Calculated properties

the product complex for the gas-phase ligand-exchange reaction WF6 + Ga(CH3)3 → W(CH3)F5 + Ga(CH3)2F (spin multiplicity 1) was studied in PBE0-D3(BJ)//ωB97X-D3(BJ) (remark: not checked against measurements), where its ΔH_298 with respect to the isolated reactants equals -59.2 kJ mol⁻¹.